Calculated properties

At the r2SCAN level, Ca3PtAl3 (C2/m) shows an interband ε<sub>2</sub> at 0.5 eV of 57, an interband ε<sub>2</sub> at 0.75 eV of 37, an interband ε<sub>2</sub> at 1 eV of 28, an interband ε<sub>2</sub> at 1.25 eV of 21, an interband ε<sub>2</sub> at 1.5 eV of 23 and an interband ε<sub>2</sub> at 2 eV of 12.
According to r2SCAN, Ti<sub>2</sub>BiS (R3m, No. 160) has an interband ε<sub>2</sub> at 3 eV of 15 and an interband ε<sub>2</sub> at 5 eV of 6.4.
At the r2SCAN level, BaScZn<sub>10</sub> (Pmmm, No. 47) shows an interband ε<sub>2</sub> at 0.5 eV of 68, an interband ε<sub>2</sub> at 0.75 eV of 36, an interband ε<sub>2</sub> at 1 eV of 28, an interband ε<sub>2</sub> at 1.25 eV of 28, an interband ε<sub>2</sub> at 1.5 eV of 34 and an interband ε<sub>2</sub> at 2 eV of 27.
According to r2SCAN, CaLa<sub>2</sub>MgIr (P4/mmm, No. 123) has an interband ε<sub>2</sub> at 0.5 eV of 49, an interband ε<sub>2</sub> at 0.75 eV of 38, an interband ε<sub>2</sub> at 1 eV of 30, an interband ε<sub>2</sub> at 1.25 eV of 26, an interband ε<sub>2</sub> at 1.5 eV of 17 and an interband ε<sub>2</sub> at 2 eV of 15.
According to r2SCAN+rVV10, Ba<sub>2</sub>CaSn<sub>2</sub>Sb<sub>4</sub> (C2/m, No. 12) has an interband ε<sub>2</sub> at 3 eV of 16 and an interband ε<sub>2</sub> at 5 eV of 6.9.
According to r2SCAN, PtZn<sub>2</sub> (Cmcm, No. 63) has an interband ε<sub>2</sub> at 0.5 eV of 17, an interband ε<sub>2</sub> at 0.75 eV of 29, an interband ε<sub>2</sub> at 1 eV of 37, an interband ε<sub>2</sub> at 1.25 eV of 26, an interband ε<sub>2</sub> at 1.5 eV of 17 and an interband ε<sub>2</sub> at 2 eV of 11.
At the r2SCAN level, ScMgGaSn (Pmmm) shows an interband ε<sub>2</sub> at 3 eV of 12 and an interband ε<sub>2</sub> at 5 eV of 9.8.
According to r2SCAN, Mg<sub>2</sub>Ga<sub>5</sub> (C2/m, No. 12) has an interband ε<sub>2</sub> at 3 eV of 7.7 and an interband ε<sub>2</sub> at 5 eV of 1.5.
According to r2SCAN, Ca<sub>5</sub>Mg<sub>4</sub> (C2/m, No. 12) has an interband ε<sub>2</sub> at 3 eV of 3.4 and an interband ε<sub>2</sub> at 5 eV of 2.8.
According to r2SCAN, Ba<sub>4</sub>IrGa<sub>3</sub> (Pmm2, No. 25) has an interband ε<sub>2</sub> at 3 eV of 8.3 and an interband ε<sub>2</sub> at 5 eV of 4.9.
According to r2SCAN, VW<sub>4</sub>Mo<sub>3</sub> (Immm, No. 71) has an interband ε<sub>2</sub> at 0.5 eV of 23, an interband ε<sub>2</sub> at 0.75 eV of 24, an interband ε<sub>2</sub> at 1 eV of 28, an interband ε<sub>2</sub> at 1.25 eV of 32, an interband ε<sub>2</sub> at 1.5 eV of 32 and an interband ε<sub>2</sub> at 2 eV of 26.
According to r2SCAN, Ti<sub>2</sub>NiZn (P4mm, No. 99) has an interband ε<sub>2</sub> at 0.5 eV of 24, an interband ε<sub>2</sub> at 0.75 eV of 31, an interband ε<sub>2</sub> at 1 eV of 32, an interband ε<sub>2</sub> at 1.25 eV of 28, an interband ε<sub>2</sub> at 1.5 eV of 32 and an interband ε<sub>2</sub> at 2 eV of 26.
According to r2SCAN, Ca<sub>2</sub>YSn<sub>9</sub> (P4/mmm, No. 123) has an interband ε<sub>2</sub> at 3 eV of 9.2 and an interband ε<sub>2</sub> at 5 eV of 5.5.
According to r2SCAN, CaZrRh (P4/nmm) has an interband ε<sub>2</sub> at 3 eV of 12 and an interband ε<sub>2</sub> at 5 eV of 8.8.
According to r2SCAN, Sc<sub>2</sub>CoPd (P4/mmm, No. 123) has an interband ε<sub>2</sub> at 3 eV of 12 and an interband ε<sub>2</sub> at 5 eV of 10.
According to r2SCAN, Zr<sub>4</sub>NbC<sub>5</sub> (I4/mmm, No. 139) has an interband ε<sub>2</sub> at 0.5 eV of 11, an interband ε<sub>2</sub> at 0.75 eV of 12, an interband ε<sub>2</sub> at 1 eV of 12, an interband ε<sub>2</sub> at 1.25 eV of 12, an interband ε<sub>2</sub> at 1.5 eV of 14 and an interband ε<sub>2</sub> at 2 eV of 15.
According to r2SCAN, La<sub>3</sub>Ru<sub>2</sub>Au (P4/mmm, No. 123) has an interband ε<sub>2</sub> at 0.5 eV of 61, an interband ε<sub>2</sub> at 0.75 eV of 45, an interband ε<sub>2</sub> at 1 eV of 37, an interband ε<sub>2</sub> at 1.25 eV of 32, an interband ε<sub>2</sub> at 1.5 eV of 27 and an interband ε<sub>2</sub> at 2 eV of 23.
According to r2SCAN, Sc<sub>4</sub>PdAu<sub>3</sub> (Pmmm, No. 47) has an interband ε<sub>2</sub> at 0.5 eV of 45, an interband ε<sub>2</sub> at 0.75 eV of 19, an interband ε<sub>2</sub> at 1 eV of 8.9, an interband ε<sub>2</sub> at 1.25 eV of 5.3, an interband ε<sub>2</sub> at 1.5 eV of 5.3 and an interband ε<sub>2</sub> at 2 eV of 4.5.
According to r2SCAN, Ba<sub>2</sub>ZnGe<sub>2</sub> (C2/m, No. 12) has an interband ε<sub>2</sub> at 0.5 eV of 17, an interband ε<sub>2</sub> at 0.75 eV of 20, an interband ε<sub>2</sub> at 1 eV of 15, an interband ε<sub>2</sub> at 1.25 eV of 14, an interband ε<sub>2</sub> at 1.5 eV of 13 and an interband ε<sub>2</sub> at 2 eV of 14.
At the r2SCAN+rVV10 level, LaY<sub>2</sub>Sb<sub>3</sub> (P-3m1, No. 164) shows an interband ε<sub>2</sub> at 3 eV of 11 and an interband ε<sub>2</sub> at 5 eV of 9.5.
According to r2SCAN+rVV10, LaMgSb<sub>2</sub> (P4/nmm, No. 129) has an interband ε<sub>2</sub> at 0.5 eV of 23, an interband ε<sub>2</sub> at 0.75 eV of 22, an interband ε<sub>2</sub> at 1 eV of 22, an interband ε<sub>2</sub> at 1.25 eV of 19, an interband ε<sub>2</sub> at 1.5 eV of 9.7 and an interband ε<sub>2</sub> at 2 eV of 7.9.
At the r2SCAN level, Sc<sub>2</sub>ZrCo (P4/mmm, No. 123) shows an interband ε<sub>2</sub> at 0.5 eV of 67, an interband ε<sub>2</sub> at 0.75 eV of 43, an interband ε<sub>2</sub> at 1 eV of 28, an interband ε<sub>2</sub> at 1.25 eV of 26, an interband ε<sub>2</sub> at 1.5 eV of 23 and an interband ε<sub>2</sub> at 2 eV of 21.
At the r2SCAN level, Mn<sub>6</sub>NiPt (P4/mmm, No. 123) shows an interband ε<sub>2</sub> at 0.5 eV of 18, an interband ε<sub>2</sub> at 0.75 eV of 23, an interband ε<sub>2</sub> at 1 eV of 24, an interband ε<sub>2</sub> at 1.25 eV of 25, an interband ε<sub>2</sub> at 1.5 eV of 26 and an interband ε<sub>2</sub> at 2 eV of 22.
According to r2SCAN, LaZr<sub>2</sub>Ag (P4mm, No. 99) has an interband ε<sub>2</sub> at 3 eV of 12 and an interband ε<sub>2</sub> at 5 eV of 5.3.